{"compound": "Sr5Cu3", "space_group": "I4/mcm", "method": "r²SCAN", "real part of the dielectric function at 633 nm": -8.6, "Im(ε) at 633 nm": 8.3}
{"compound": "BaLa4Se6", "space_group": "Cmcm", "method": "r2SCAN+rVV10", "resistivity–mean free path product along the worst axis [×10⁻¹⁶ Ω m²]": 643}